Computed values

PBE0-D3(BJ)//ωB97X-D3(BJ) predicts that the gas-phase ion-pair dissociation e⁻ + CHFCl → CFCl⁺ + H⁻ + e⁻ (remark: not checked against measurements) has a thermochemical reaction threshold ΔE(0 K) of 12.70 eV.
B2GP-PLYP-D3(BJ)//ωB97X-D3(BJ) gives the gas-phase dissociative ionization e⁻ + GeMe3I → GeMe2I⁺ + CH3 + 2 e⁻ (remark: not checked against measurements) a thermochemical reaction threshold ΔE(0 K) of 10.01 eV.
ωB97M-V//ωB97X-D3(BJ) predicts that the Br⁻ + SeO2Br⁺ (rearranged) ion-pair channel of gas-phase SeO2Br2 under electron impact (remark: not checked against measurements) has a thermochemical reaction threshold ΔE(0 K) of 7.06 eV.
PBE0-D3(BJ)//ωB97X-D3(BJ) gives the gas-phase ion-pair formation e⁻ + i-C3F7I → i-C3F7⁺ + I⁻ + e⁻ (parent molecule: heptafluoro-2-iodopropane) (remark: not checked against measurements) a thermochemical reaction threshold ΔE(0 K) of 9.10 eV.
ωB97M-V//ωB97X-D3(BJ) predicts that the gas-phase DI channel e⁻ + GeHFCl → 2e⁻ + GeHCl⁺ + F (remark: not checked against measurements) has a thermochemical reaction threshold ΔE(0 K) of 13.12 eV.
B2GP-PLYP-D3(BJ)//ωB97X-D3(BJ) gives the gas-phase dissociative electron attachment e⁻ + WO2(OH)(OtBu) → WO2(OH) + OtBu⁻ (remark: not checked against measurements) a thermochemical reaction threshold ΔE(0 K) of 3.22 eV.
B2GP-PLYP-D3(BJ)//ωB97X-D3(BJ) predicts that the dissociative attachment of a free electron to SnCl(NH2)3 (gas phase, products Sn(NH2)3⁻ and Cl) (remark: not checked against measurements) has a thermochemical reaction threshold ΔE(0 K) of 1.87 eV.
B2GP-PLYP-D3(BJ)//ωB97X-D3(BJ) gives the gas-phase dissociative electron attachment e⁻ + ZrCpCl2 → ZrCpCl⁻ + Cl (remark: not checked against measurements; a ground state's spin is unsure) a thermochemical reaction threshold ΔE(0 K) of 4.45 eV.